DFT-LDA run on tetragonal silicon disulfide (remark: doubtful: it includes the strain energy of another functional's geometry) finished: relative total energy (Ibam phase taken as zero) = -16.47 meV/atom